Formula; Method; Remark; Base-10 logarithm of the forward reaction rate constant in s⁻¹ at 200 °C; Base-10 logarithm of the forward reaction rate constant in s⁻¹ at 300 °C; Base-10 logarithm of the forward reaction rate constant in s⁻¹ at 400 °C; log10 of the reverse rate constant in s⁻¹ at 300 °C, per site at unit coverages
dissociation of adsorbed cyclo[C(C(C)(CH))CCC(CH₃)(O)CHCH] into cyclo[C(C(C)₂)CCC(CH₃)(O)CHCH]* and H* on Ru(101̄1); harmonic transition-state theory on rev-vdW-DF2; this method missed its lab check on barriers; 4.8; 6.3; 7.4; 7.5
bond scission in adsorbed SiH₂SiH₂ to give 2 SiH₂* on Mo(111); harmonic transition-state theory on rev-vdW-DF2; "this method missed its lab check on barriers; the barrier may be too low, as DFT didn't follow the whole path; the saddle is mainly another motion than the bond's breaking"; 6.9; 8.0; 8.8; -4.0